Computed values

Calculations on Ti$_{2}$AlN MAX phase with DFT-r2SCAN yield a mean atomic volume of 13 Å³/atom.
Calculations on Sr$_{2}$Ca$_{3}$Bi$_{4}$ (space group P2$_{1}$/c) with r2SCAN+rVV10 yield a mean atomic volume of 34 Å³/atom.
Calculations on Y2SeO6 (space group P212121) with DFT-r2SCAN yield a mean atomic volume of 12 Å³/atom.
With r2SCAN+rVV10, we obtain for KScMo2O8 (space group P-3m1) a mean atomic volume of 17 Å³/atom.